DFT results

[optB88-vdW//r²SCAN+rVV10] bare Cu(111), reaction [C5H7O2]* + HfCp2Cl2 → Cl* + [C5H7O2]Hf(C5H5)2Cl* (HfCp2Cl2 = dichlorobis(cyclopentadienyl)hafnium) at a full inhibitor layer of acetylacetone (enol) (bound by Hacac → C5H7O2* + ½ H2; 2.7 per nm²), 1.48 nm² cell (remark: not checked against measurements; a higher saddle may lie on the way; an unconfirmed saddle): energy of the transition state with respect to the separated reactants = -0.12 eV, activation barrier from the adsorbed state = 0.91 eV
[rev-vdW-DF2//r²SCAN+rVV10] clean tungsten (110) surface, reaction MoCl5 → MoCl4* + Cl* at a full inhibitor layer of butylphosphonic acid (bound by BuPO3H2 → PC4H10O3* + ½ H2; 5.4 per nm²), 1.48 nm² cell (remark: not checked against measurements; an unconfirmed saddle): energy of the transition state with respect to the separated reactants = -0.47 eV, TS energy on the inhibited surface relative to that on the uninhibited surface, each at its best site = 5.67 eV
[r²SCAN+rVV10] clean ruthenium (0001) surface, reaction Ru(dmbd)(CO)3 → C9H9O3Ru* + H* (by C-H scission; Ru(dmbd)(CO)3 = tricarbonyl(2,3-dimethylbutadiene)ruthenium) at a full inhibitor layer of 3-hexyne (bound by hexyne → C6H9* + ½ H2; 3.2 per nm²), 1.57 nm² cell (remark: not checked against measurements; the inhibitors move aside, over an unknown barrier): energy of the transition state with respect to the separated reactants = 1.65 eV, activation barrier from the adsorbed state = 2.15 eV, TS energy on the inhibited surface relative to that on the uninhibited surface, each at its best site = 5.51 eV
[r²SCAN+rVV10] amorphous HfO2 with 6.7 OH per nm², reaction Hf(NMe2)4 → HfC8H24N4(H)* (in which the surface's O-H bond parts, with what it took from the surface in brackets; Hf(NMe2)4 = tetrakis(dimethylamido)hafnium) at a full inhibitor layer of bis(dimethylamino)dimethylsilane (bound by SiMe2(NMe2)2 + H* → SiC4H12N* + C2H7N; 1.7 per nm²), 1.19 nm² cell (remark: not checked against measurements; one patch of a glass that a learned potential made): energy of the transition state with respect to the separated reactants = -0.30 eV, activation barrier from the adsorbed state = 0.60 eV, TS energy on the inhibited surface relative to that on the uninhibited surface, each at its best site = 2.15 eV